bare monoclinic HfO2(001), surface Hf atom (bonded to 6 O, and to O of the adsorbate; 1.1 Å below the adsorbate-free surface's top heavy atom) beside intact adsorbed MeOH, coverage 0.95 per nm² / r²SCAN ΔSCF on r²SCAN+rVV10 geometries (remark: its lab check passed, but had no case like this; the surface is metastable, as it has a lower form; its calibration, in a metal, may not carry over; at best metastable, as a reacted form is lower; less sure for a transition metal in a compound) / EB(Hf 4f7/2) (adsorbate-free surface E_vac = 0, calibrated to one experimental line) 22.23 eV